DFT results

crystal & system & method & remark & C_Q (e²qQ/h) of ¹⁷O [MHz] \\
\hline
non-crystalline InGaZnO$_4$ & O atom (bonded to 2 In, 1 Ga and 1 Zn; 2.33 Å from the defect) at an O vacancy (charge 0; the missing O was bonded to 2 In, 1 Ga and 1 Zn; nearest metals In at 2.0 Å, In at 2.1 Å, Ga at 2.4 Å, Zn at 2.4 Å and In at 3.2 Å) & LAK on r²SCAN geometries & such values missed their lab check; a learned potential made the glass & -2.15 \\